MgZnPI (space group P3m1), +1.6% equibiaxial strain in (0001), other strain components zero | AM05 | elastic strain energy 4.848 meV/atom | average in-plane normal stress (+ tensile, − compressive) 1.560 GPa
TiO2-II (space group Pbcn), +1.5% (100) biaxial strain | MACE-MPA-0 (machine-learned potential) | elastic strain energy 4.076 meV/atom | average in-plane normal stress (+ tensile, − compressive) 4.085 GPa
tetragonal BaTiO3 (space group P4mm), -1% (100) biaxial strain | r²SCAN+SOC | elastic strain energy 1.941 meV/atom | average in-plane normal stress (+ tensile, − compressive) -2.458 GPa
MgZnO2 (space group Cm), +2% equibiaxial strain in (100), other strain components zero | rigid-ion Morse (force field) | elastic strain energy 8.684 meV/atom | average in-plane normal stress (+ tensile, − compressive) 5.662 GPa
tetragonal ZrOS (space group P4/nmm), -3% uniaxial strain along [110], other dimensions held | GGA-PBEsol | elastic strain energy 13.84 meV/atom | σ_uniaxial (tensile > 0) -11.15 GPa
SnGeS3Se (space group P1), +3% biaxial strain in the (001) plane | r²SCAN | elastic strain energy 1.844 meV/atom | average in-plane normal stress (+ tensile, − compressive) 0.365 GPa
zinc blende InN, [110] axis strained uniaxially by +1.5% | GGA-PBEsol | elastic strain energy 1.453 meV/atom | σ_uniaxial (tensile > 0) 2.093 GPa
ZrS2, nanosheet, uniaxial Δa/a0 = -0.75%, with a the shortest lattice vector | GFN1-xTB (tight binding) | elastic strain energy 0.338 meV/atom | uniaxial stress (tension positive) -0.352 N/m
Ga3AlAsSb3 (space group R3m), +3% equibiaxial strain in (0001), other strain components zero | PET-MAD-S 1.6+D3(BJ) (machine-learned potential) | elastic strain energy 20.17 meV/atom | average in-plane normal stress (+ tensile, − compressive) 3.729 GPa
Y2PCl3 (space group P4/mmm), -4.5% equibiaxial strain in (100), other strain components zero | PET-MAD-S 1.6 (machine-learned potential) | elastic strain energy 66.90 meV/atom | average in-plane normal stress (+ tensile, − compressive) -9.898 GPa
InGe2SbS5, nanosheet, in-plane εxx = εyy = +2.4% | MACE-MPA-0 (machine-learned potential) | elastic strain energy 7.587 meV/atom | mean in-plane stress (σxx + σyy)/2 (negative in compression) 3.382 N/m
CdHgS2 (space group P3m1), [11-20] axis strained by +2%, remaining dimensions unchanged | Stillinger-Weber (force field) | elastic strain energy 3.326 meV/atom | σ_uniaxial (tensile > 0) 2.112 GPa